Simulation summary

We ran rev-vdW-DF2//r2SCAN+rVV10 on the reaction MoO2Cl2 → MoO2Cl* + Cl* at a full inhibitor layer of thiophene (bound by thiophene → C4H4S*; 2.6 per nm²), less one molecule per cell, on Mo(110) (clean surface) (1.54 nm² cell) (remark: not checked against measurements) and found that its reaction energy from the separated reactants to the adsorbed products is -4.44 eV.

When the reaction [C6H13S]* + MoCl5 → Cl* + [C6H13S]MoCl4 at a full inhibitor layer of hexanethiol (bound by HexSH → C6H13S* + ½ H2; 6.1 per nm²), less one molecule per cell, on bare W(110) (1.48 nm² cell) is calculated with rev-vdW-DF2//r2SCAN+rVV10 (remark: not checked against measurements; the reference layer relaxed to a lower form), the reaction energy to the fully separated products, referenced to the separated reactants is 1.10 eV.

We ran ωB97M-V//r2SCAN+rVV10 on the reaction HfCl4 → HfCl3* + Cl* (opening one of the surface's Si-Si bonds) on Cl-terminated Si(100)-(2×1), one Cl per surface dimer atom (1.18 nm² cell) (remark: not checked against measurements) and found that its reaction energy from the separated reactants to the adsorbed products is 1.60 eV.

When the reaction Si-O + NH3 → Si-NH2 + H-O of one molecule with one Si-O bond in hydrogen-free silicon oxycarbide glass with 9 atomic percent carbon (simulated as Si$_{42}$C$_{10}$O$_{64}$) (at one 1.61 Å bond picked as typical, with the attacked Si bonded to 4 O, and the leaving O to 2 Si at an angle of 122° to the bond) is calculated with r2SCAN on r2SCAN+rVV10 geometries (remark: the same calculation in r2SCAN+rVV10 missed its lab check on reaction energies; the glass is a bond-switching model; other bonds change too), the reaction energy ΔE referenced to the isolated molecule and the bare glass, negative if favorable is 1.19 eV.